Simulation summary

formula; method; remark; result
Ti_W–V_S complex in free-standing monolayer 2H-WS2; HSE06; such sites, shapes and spins missed their lab check; "distance from the Ti atom to its nearest neighbour, S (charge +1) 2.36 Å; Bader charge of the Ti atom (charge +1) 1.67 e; distance from the Ti atom to its nearest neighbour, S (charge 0) 2.29 Å; Bader charge of the Ti atom (charge 0) 1.67 e; net spin moment (charge -1) 1 μB; distance from the Ti atom to its nearest neighbour, S (charge -1) 2.36 Å"
Ti on Mo's site beside an adatom of H in free-standing monolayer 2H-MoS2; HSE06; "the same atoms are lower as another defect; such sites, shapes and spins missed their lab check"; "distance from the Ti atom to its nearest neighbour, S (charge 0) 2.37 Å; Bader charge of the Ti atom (charge 0) 1.70 e; distance from the H atom to its nearest neighbour, S (charge 0) 1.35 Å; height of the H atom above the sheet's outer atomic plane (charge 0) 1.24 Å; Bader charge of the H atom (charge 0) 0.08 e; net spin moment (charge -1) 0.0 μB"